With LAK ΔSCF on r²SCAN geometries, we obtain for an In atom (neighbours O at 2.08, 2.21, 2.24 and 2.27 Å; H at 1.79 Å; nearest metal In at 3.31 Å; 1.79 Å from the defect) at an O vacancy holding one H (charge +1; as H on metal; the missing O was bonded to 3 In and 1 Zn; nearest metals In at 2.0 Å, Zn at 2.3 Å, In at 2.4 Å, In at 2.5 Å and Zn at 2.8 Å) in a-InGaZnO (In:Ga:Zn = 2:1:3) (remark: not checked against measurements; a learned potential made the glass; without the cell's charged background, about 0.2 eV higher per unit of positive charge) an EB(In 3d) − ⟨EB(In 3d, defect-free film)⟩ of 0.39 eV.